Simulation summary

* amorphous InGaZnO4 with a low mass density of 5.53 g cm⁻³, O atom (bonded to 1 In, 1 Ga and 2 Zn; 3.22 Å from the defect) at an O vacancy (charge 0; the missing O was bonded to 2 In and 1 Ga; nearest metals In at 1.5 Å, In at 2.0 Å, Ga at 2.9 Å, Ga at 3.2 Å and In at 3.2 Å): DFT (r2SCAN) (remark: not checked against measurements; a learned potential made the glass; with the core hole its sign may differ) initial-state O 1s binding-energy shift (relative to its element's mean in the defect-free film) 0.51 eV, initial-state O 1s binding-energy shift (relative to the same atom without the defect) 0.01 eV